DFT results

According to r2SCAN, an O atom (bonded to 1 In, 1 Ga and 1 Zn; to 1 In, 1 Ga and 2 Zn without the defect; 3.94 Å from the defect) at an O vacancy holding one H (charge -1; as H on metal; the missing O was bonded to 2 In and 1 Ga; nearest metals Ga at 1.8 Å, In at 2.2 Å, In at 2.5 Å, Ga at 3.2 Å and In at 3.5 Å) in reduced-density amorphous InGaZnO4 (ρ = 5.24 g cm⁻³) (remark: such values missed their lab check; a learned potential made the glass; metals trap two of the electrons, and in HSE06 such forms are almost never as stable as charge +1; includes a lasting rearrangement of the glass) has a C_Q(¹⁷O) of 3.90 MHz and an asymmetry η_Q of the quadrupole coupling tensor of 0.52.

According to r2SCAN, an O atom (bonded to 4 In; 3.54 Å from the defect) at an O vacancy (charge 0; the missing O was bonded to 3 In and 1 Ga; nearest metals In at 1.5 Å, In at 1.9 Å, Ga at 2.4 Å, In at 2.8 Å and Zn at 3.2 Å) in amorphous In-Ga-Zn oxide (In:Ga:Zn = 2:1:1) (remark: such values missed their lab check; a learned potential made the glass; includes a lasting rearrangement of the glass) has a C_Q(¹⁷O) of 2.12 MHz and an asymmetry η_Q of the quadrupole coupling tensor of 0.54.

At the HSE06 on r²SCAN geometries level, an O atom (bonded to 2 Ga and 2 Zn; 3.81 Å from the defect) at an O vacancy holding one H (charge +1; as H on metal; the missing O was bonded to 2 Ga and 2 Zn; nearest metals Ga at 1.8 Å, Zn at 2.1 Å, Ga at 2.4 Å, Zn at 2.6 Å and Ga at 3.4 Å) in amorphous Ga-Zn oxide (Ga:Zn = 2:1) (remark: such values missed their lab check; a learned potential made the glass) shows a C_Q(¹⁷O) of 2.56 MHz.

According to r2SCAN, an O atom (bonded to 1 In and 2 Ga; 3.18 Å from the defect) at an O vacancy holding one H (charge -1; as H on metal; the missing O was bonded to 2 In and 1 Ga; nearest metals Ga at 1.5 Å, In at 2.0 Å, In at 2.4 Å, Ga at 3.0 Å and Ga at 3.4 Å) in non-crystalline In-Ga oxide of metal composition In:Ga = 1:2 (remark: such values missed their lab check; a learned potential made the glass; metals trap two of the electrons, and in HSE06 such forms are almost never as stable as charge +1) has a C_Q(¹⁷O) of 4.91 MHz and an asymmetry η_Q of the quadrupole coupling tensor of 0.46.

According to LAK on r²SCAN geometries, an O atom (neighbours In at 2.14 Å (which has 6 O), In at 2.15 Å (4 O), In at 2.22 Å (6 O); 2.65 Å from the defect) at interstitial H (charge -1; as H on metal; nearest metals Zn at 1.7 Å, In at 1.8 Å, Zn at 3.0 Å, In at 3.2 Å and In at 3.3 Å) in non-crystalline In-Zn oxide of metal composition In:Zn = 2:1 (remark: such values missed their lab check; a learned potential made the glass; usually not the lowest form at this charge) has a C_Q(¹⁷O) of 3.79 MHz and an asymmetry η_Q of the quadrupole coupling tensor of 0.07.

At the HSE06 on r²SCAN geometries level, an O atom (bonded to 1 Ga and 3 Zn at 1.87 to 2.25 Å) in a-InGaZnO (In:Ga:Zn = 1:3:6) (defect-free, quenched sample 3) (remark: such values missed their lab check; a learned potential made the glass) shows a C_Q(¹⁷O) of -4.57 MHz.

According to HSE06 on r²SCAN geometries, an O atom (bonded to 1 In, 2 Ga and 1 Zn at 1.92 to 2.10 Å) in a-InGaZnO (In:Ga:Zn = 1:3:2) (defect-free, quenched sample 1) (remark: such values missed their lab check; a learned potential made the glass) has a C_Q(¹⁷O) of 2.64 MHz.

According to r2SCAN, an O atom (bonded to 3 In and 1 Zn; 2.83 Å from the defect) at an O vacancy holding one H (charge +1; as H on metal; the missing O was bonded to 4 In; nearest metals In at 2.1 Å, In at 2.1 Å, In at 2.4 Å, In at 2.5 Å and In at 3.6 Å) in amorphous In-Zn oxide (In:Zn = 1:1) (remark: such values missed their lab check; a learned potential made the glass) has a C_Q(¹⁷O) of 1.90 MHz and an asymmetry η_Q of the quadrupole coupling tensor of 0.68.

At the HSE06 on r²SCAN geometries level, an O atom (bonded to 4 Zn; 3.21 Å from the defect) at an O vacancy (charge +2; the missing O was bonded to 4 Zn; nearest metals Zn at 2.4 Å, Zn at 2.5 Å, Zn at 2.5 Å, Zn at 2.7 Å and Zn at 3.6 Å) in amorphous Ga-Zn oxide (Ga:Zn = 1:5) (remark: such values missed their lab check; a learned potential made the glass) shows a C_Q(¹⁷O) of -2.56 MHz.

According to r2SCAN, an O atom (bonded to 4 In; 3.35 Å from the defect) at an O vacancy holding one H (charge -1; as H on metal; the missing O was bonded to 3 In; nearest metals In at 1.8 Å, In at 1.9 Å, In at 2.2 Å, In at 3.5 Å and In at 3.5 Å) in amorphous In2O3 (remark: such values missed their lab check; a learned potential made the glass; it may ionize in a larger cell; metals trap two of the electrons, and in HSE06 such forms are almost never as stable as charge +1) has a C_Q(¹⁷O) of 2.06 MHz and an asymmetry η_Q of the quadrupole coupling tensor of 0.87.

According to HSE06 on r²SCAN geometries, an O atom (bonded to 1 Ga and 3 Zn at 1.87 to 2.04 Å) in a-InGaZnO (In:Ga:Zn = 1:1:4) (defect-free, quenched sample 3) (remark: such values missed their lab check; a learned potential made the glass) has a C_Q(¹⁷O) of 2.50 MHz.

At the r2SCAN level, an O atom (bonded to 3 Ga; 2.86 Å from the defect) at an O vacancy holding one H (charge +1; as H on metal; the missing O was bonded to 3 Ga; nearest metals Ga at 1.7 Å, Ga at 2.0 Å, Ga at 2.7 Å, Zn at 3.2 Å and Zn at 3.2 Å) in non-crystalline Ga-Zn oxide of metal composition Ga:Zn = 1:1 (remark: such values missed their lab check; a learned potential made the glass) shows a C_Q(¹⁷O) of 3.85 MHz and an asymmetry η_Q of the quadrupole coupling tensor of 0.79.

At the r²SCAN with semicore states level, an O atom (bonded to 1 In and 3 Zn at 1.97 to 2.20 Å) in non-crystalline In-Zn oxide of metal composition In:Zn = 1:5 (defect-free, quenched sample 2) (remark: such values missed their lab check; a learned potential made the glass) shows a C_Q(¹⁷O) of 2.20 MHz.

According to HSE06 on r²SCAN geometries, an O atom (bonded to 3 In; 3.16 Å from the defect) at interstitial H (charge -1; as H on metal; nearest metals In at 1.9 Å, In at 2.2 Å, In at 2.5 Å, In at 3.4 Å and In at 3.6 Å) in a-InGaZnO (In:Ga:Zn = 10:1:1) (remark: such values missed their lab check; a learned potential made the glass; usually not the lowest form at this charge; includes a lasting rearrangement of the glass) has a C_Q(¹⁷O) of 4.88 MHz.

According to LAK on r²SCAN geometries, an O atom (bonded to 2 In and 2 Zn; 3.21 Å from the defect) at an O vacancy holding one H (charge +1; as H on metal; the missing O was bonded to 2 In and 2 Zn; nearest metals Zn at 2.0 Å, In at 2.3 Å, Zn at 2.4 Å, In at 2.5 Å and Zn at 2.9 Å) in amorphous In-Ga-Zn oxide (In:Ga:Zn = 5:1:6) (remark: such values missed their lab check; a learned potential made the glass) has a C_Q(¹⁷O) of 2.77 MHz.

At the HSE06 on r²SCAN geometries level, an O atom (bonded to 2 In and 2 Zn; 3.68 Å from the defect) at interstitial H (charge -1; as H on metal; nearest metals Ga at 1.8 Å, In at 1.8 Å, Zn at 2.5 Å, In at 2.8 Å and Ga at 2.8 Å) in a-InGaZnO (In:Ga:Zn = 4:2:3) (remark: such values missed their lab check; a learned potential made the glass; usually not the lowest form at this charge) shows a C_Q(¹⁷O) of 2.40 MHz.

At the HSE06 on r²SCAN geometries level, an O atom (bonded to 2 In and 2 Zn; 3.85 Å from the defect) at interstitial H (charge -1; as H on metal; nearest metals In at 1.8 Å, In at 2.0 Å, In at 2.8 Å, In at 3.0 Å and In at 3.4 Å) in a-InGaZnO (In:Ga:Zn = 3:1:2) (remark: such values missed their lab check; a learned potential made the glass; usually not the lowest form at this charge; includes a lasting rearrangement of the glass) shows a C_Q(¹⁷O) of -2.19 MHz.

At the r2SCAN level, an O atom (neighbours Ga at 1.94 Å (which has 4 O), In at 2.07 Å (5 O), In at 2.24 Å (5 O), In at 2.39 Å (6 O); 2.27 Å from the defect) at an O vacancy holding one H (charge +1; as H on metal; the missing O was bonded to 2 In and 1 Ga; nearest metals Ga at 1.6 Å, In at 2.2 Å, In at 2.6 Å, In at 3.2 Å and In at 3.6 Å) in a-InGaZnO (In:Ga:Zn = 3:1:1) (remark: such values missed their lab check; a learned potential made the glass) shows a C_Q(¹⁷O) of 2.44 MHz and an asymmetry η_Q of the quadrupole coupling tensor of 0.55.

According to LAK on r²SCAN geometries, an O atom (bonded to 1 In and 2 Ga; 3.71 Å from the defect) at an O vacancy (charge 0; the missing O was bonded to 1 In and 3 Ga; nearest metals Ga at 1.3 Å, In at 2.2 Å, Ga at 2.4 Å, Ga at 3.0 Å and In at 3.5 Å) in amorphous In-Ga oxide (In:Ga = 1:5) (remark: such values missed their lab check; a learned potential made the glass) has a C_Q(¹⁷O) of 5.68 MHz.

According to HSE06 on r²SCAN geometries, an O atom (bonded to 4 In; 2.82 Å from the defect) at an O vacancy (charge +2; the missing O was bonded to 3 In and 1 Ga; nearest metals In at 2.2 Å, Ga at 2.2 Å, In at 2.4 Å, In at 2.7 Å and Zn at 3.0 Å) in a-InGaZnO (In:Ga:Zn = 4:1:1) (remark: such values missed their lab check; a learned potential made the glass; includes a lasting rearrangement of the glass) has a C_Q(¹⁷O) of 4.11 MHz.

At the HSE06 on r²SCAN geometries level, an O atom (bonded to 1 In, 2 Ga and 1 Zn at 1.85 to 2.45 Å) in a-InGaZnO (In:Ga:Zn = 2:2:1) (defect-free, quenched sample 3) (remark: such values missed their lab check; a learned potential made the glass; the sign means little, as η is near 1) shows a C_Q(¹⁷O) of -2.94 MHz.

At the LAK on r²SCAN geometries level, an O atom (bonded to 2 In, 1 Ga and 1 Zn; to 1 In, 1 Ga and 1 Zn without the defect; 3.25 Å from the defect) at interstitial H (charge +1; as a hydroxyl; nearest metals Ga at 2.3 Å, Ga at 2.3 Å, Zn at 2.7 Å, In at 2.8 Å and Zn at 3.0 Å) in a-InGaZnO (In:Ga:Zn = 2:1:2) (remark: such values missed their lab check; a learned potential made the glass) shows a C_Q(¹⁷O) of 2.65 MHz.

At the r²SCAN with semicore states level, an O atom (bonded to 2 In, 1 Ga and 1 Zn at 1.93 to 2.27 Å) in a-InGaZnO (In:Ga:Zn = 2:1:3) (defect-free, quenched sample 1) (remark: such values missed their lab check; a learned potential made the glass) shows a C_Q(¹⁷O) of -2.43 MHz.

At the LAK on r²SCAN geometries level, an O atom (bonded to 2 In and 2 Ga; to 2 In and 1 Ga without the defect; 2.51 Å from the defect) at an O vacancy holding two H (charge 0; as two H on metals; the missing O was bonded to 1 In and 2 Ga; nearest metals Ga at 1.9 Å, Ga at 2.0 Å, In at 2.3 Å, In at 3.2 Å and Ga at 3.2 Å) in non-crystalline In-Ga oxide of metal composition In:Ga = 3:1 (remark: such values missed their lab check; a learned potential made the glass) shows a C_Q(¹⁷O) of 2.63 MHz.

According to r²SCAN with semicore states, an O atom (bonded to 1 In, 1 Ga and 1 Zn at 1.85 to 2.13 Å) in a-InGaZnO (In:Ga:Zn = 5:1:3) (defect-free, quenched sample 1) (remark: such values missed their lab check; a learned potential made the glass) has a C_Q(¹⁷O) of 4.41 MHz.

At the r2SCAN level, an O atom (bonded to 2 In and 1 Zn; 3.10 Å from the defect) at an O vacancy (charge +2; the missing O was bonded to 4 Zn; nearest metals Zn at 2.4 Å, Zn at 2.5 Å, Zn at 2.6 Å, Zn at 2.6 Å and Zn at 3.3 Å) in non-crystalline In-Zn oxide of metal composition In:Zn = 1:3 (remark: such values missed their lab check; a learned potential made the glass; includes a lasting rearrangement of the glass) shows a C_Q(¹⁷O) of 3.83 MHz and an asymmetry η_Q of the quadrupole coupling tensor of 0.29.

At the r2SCAN level, an O atom (bonded to 2 In, 1 Ga and 1 Zn at 1.91 to 2.18 Å) in a-InGaZnO (In:Ga:Zn = 3:2:1) (defect-free, quenched sample 2) (remark: such values missed their lab check; a learned potential made the glass) shows a C_Q(¹⁷O) of -2.23 MHz and an asymmetry η_Q of the quadrupole coupling tensor of 0.50.